Computed values

Calculations on Cd2HgF6 [P-3m1] (-3% biaxial strain in the (0001) plane) with PBEsol yield a mean electron effective mass of 0.39 m_e.
With WC, we obtain for ordered In0.5Ga0.5AlO3 [R3] (+2.4% biaxial strain in the (0001) plane) a mean electron effective mass of 0.26 m_e.
Calculations on CaZn5O6 [Cm] with BLYP yield a mean electron effective mass of 0.21 m_e.
With PBEsol, we obtain for rutile HfO2 a mean electron effective mass of 0.73 m_e.
With rev-vdW-DF2, we obtain for ottemannite Sn2S3 (remark: doubtful) a mean electron effective mass of 0.52 m_e.
Calculations on GeSSe [C2] (C2 order) with LDA yield a mean electron effective mass of 0.59 m_e.
With PBE, we obtain for TaAlO4 [Cmc21] (remark: doubtful) a mean electron effective mass of 2.09 m_e.
With PBEsol, we obtain for InSc2YN4 [R3m] (-2.4% biaxial strain in the (0001) plane) a mean electron effective mass of 0.37 m_e.